Formula; Space group; Case; Theory; Remark; Interatomic distance for the most elongated Ru–Ru neighbor pair under 17.5% tensile strain [Å]; Interatomic distance for the most elongated Ru–Ru neighbor pair under 19.1% tensile strain [Å]; Interatomic distance for the most elongated Ru–Ru neighbor pair under 19.7% tensile strain [Å]; Interatomic distance for the most elongated Ru–Ru neighbor pair under 20% tensile strain [Å]; Interatomic distance for the most elongated Ru–Ru neighbor pair under 20.6% tensile strain [Å]; Interatomic distance for the most elongated Ru–Ru neighbor pair under 21.2% tensile strain [Å]
RuAl; Pm-3m; in tension along [210], other stresses relaxed; r²SCAN; past the first instability in r2SCAN; 3.452; 3.499; 3.518; 3.530; 3.559; 3.635